* CaFeO6SnSr [F-43m]: DFT-HSE06 magnitude of the largest Fe magnetic moment within atomic spheres 3.56 μ_B
* AgBr5K6 [C2/m]: r2SCAN+rVV10 potassium 3p occupation number per atom 6.0, centre of gravity of the occupied K 3p states with respect to the top of the valence band -13.57 eV, silver 4d occupation number per atom 10, centre of gravity of the occupied Ag 4d states with respect to the top of the valence band -2.67 eV, bromine 4p occupation number per atom 5.8, centre of gravity of the occupied Br 4p states with respect to the top of the valence band -2.62 eV
* TlScS2 [R-3m]: DFT-r2SCAN shortest Sc–S distance 2.60 angstrom, shortest Tl–S distance 3.19 angstrom
* TeSe2 [P21/c]: r2SCAN+rVV10 shifted to the HSE06 gap theoretical blueshift of the absorption onset from the bandgap 0.25 eV, E_onset (direct absorption, α = 10/μm) 1.86 eV, 589 nm absorption coefficient due to k-conserving transitions 18 per μm, ideal solar cell efficiency for a 0.5 μm thick absorber with direct absorption only 25.9 %
* Se4Ta3 [P63/m]: DFT-r2SCAN C11 120 GPa, C12 42.2 GPa, C13 66.6 GPa, C33 196 GPa, C44 68.2 GPa
* Al3C3Cr4V2 [C2/c]: DFT-r2SCAN volume dependence of the magnetic moment, ∂ln m/∂ln V 3.94, inverse volume compressibility 154 GPa
* KO2Sc [R-3m]: DFT-r2SCAN Sc NQCC (absolute value) 16.4 MHz, highest nuclear quadrupole resonance frequency of scandium 3.51 MHz, V_zz(O) -0.132 ×10²¹ V/m², asymmetry parameter η of the O EFG tensor 0.00, O NQCC (absolute value) 0.082 MHz, highest nuclear quadrupole resonance frequency of oxygen 0.025 MHz
* AlMoV2 [P4/mmm]: DFT-r2SCAN max. atomic-sphere spin moment m_s 1.16 μ_B, energy of the lowest competing magnetic order relative to the lowest altermagnetic order -32 meV per magnetic atom